Calculated properties

## TaZrN (P4/nmm), (100) surface, 6.2 Å film
DFT-PBEsol results
avg. NN distance rNN: 2.094 Å
distance between the top and bottom atomic planes of the slab: 4.462 Å
closest atom–atom distance: 1.990 Å

## trigonal ordered InSe0.5S0.5 (P-3m1), two-dimensional (2D) nanosheet, 2 layers
PBE+D3(BJ) results
avg. NN distance rNN: 2.596 Å
thickness between the outermost atoms: 13.60 Å
mean interlayer d-spacing: 8.408 Å

## orthorhombic ScNiSi(010) slab (Pnma), 6.0 Å film
DFT-PBE results
avg. NN distance rNN: 2.466 Å
distance between the top and bottom atomic planes of the slab: 4.173 Å
closest atom–atom distance: 2.358 Å

## gray antimony (Sb), (0001) face, 11.0 Å film
DFT-PBEsol results
avg. NN distance rNN: 2.912 Å
distance between the top and bottom atomic planes of the slab: 8.917 Å
closest atom–atom distance: 2.907 Å